Calculations on Y<sub>4</sub>BiP<sub>3</sub>S<sub>4</sub> (#121) with DFT (LDA) (remark: doubtful: it includes the strain energy of another functional's geometry) yield an energy of mixing from YBiS and YPS in the P4/nmm structure of 11.49 meV/atom.